[r2SCAN meta-GGA] BaSn3O4 (space group R3m): magnetic moment = 0.00 μB/atom
[HSE06 hybrid DFT] Ti2SnO6 (space group P-31m): magnetic moment = 0.00 μB/atom
[r²SCAN+rVV10] NaCo2(SeO4)2(OH)·H2O (space group Cm, no. 8): magnetic moment = 0.00 μB/atom
[DFT-LDA] AsTeS3 (space group P21/m, no. 11): magnetic moment = 0.00 μB/atom
[r2SCAN meta-GGA] SnMn2MgO6 (space group R3, no. 146): magnetic moment = 0.80 μB/atom
[r²SCAN+rVV10] B33 AlZr: magnetic moment = 0.00 μB/atom
[r2SCAN meta-GGA] TcNbZr (space group I4mm, no. 107): magnetic moment = 0.00 μB/atom
[r²SCAN+rVV10] SmCsGeSe4 (space group P212121, no. 19) (remark: 4f moments left out): magnetic moment = 0.00 μB/atom